Simulation summary

Compound, Space group, Case, Theory, Result
Rb2Ge2Br3I3, Cm, on the lattice of Cs2Ge2Br3I3, DFT (PBEsol), me* 0.11 m₀
La2CoNi, R3m, -, rev-vdW-DF2, "near-Fermi-level density of states (DOS, window half-width ≈ 0.2 eV) 1.102 states/eV per atom"
P₂PbSi, P3m1, -0.8% biaxial strain in the (0001) plane, PBE+D3(BJ), "elastic strain energy 1.404 meV per atom; average in-plane normal stress (+ tensile, − compressive) -1.093 GPa"
ordered Mg₀.₇₅Zn₀.₂₅O, Imm2, +2% uniaxial strain along [100], DFT (PBE), reciprocal of the direction-averaged inverse hole effective mass 1.950 m₀; elastic strain energy 1.294 meV per atom; uniaxial stress σ (positive in tension) 1.859 GPa